Re₂Nb₅ (R3̄m, no. 166)
functional: r2SCAN meta-GGA
density of electronic states g(E) within roughly 0.2 eV on either side of the Fermi level: 0.511 states/eV per atom

Mg2CdZnO4 (P3m1), +2.4% biaxial strain in the (0001) plane
functional: HSE06 hybrid DFT
calculated bandgap energy: 2.26 eV